Simulation summary

r2SCAN+U predicts that the (010) facet of Mn₂O(BO₃) (space group P2₁/c) (on: cation) (remark: with the H2O split) has a H₂O adsorption energy (ΔE_ads) at a cationic metal or metalloid center of -2.03 eV and an adsorption energy difference (CO minus H₂O) at a metal or metalloid cation site of 1.53 eV.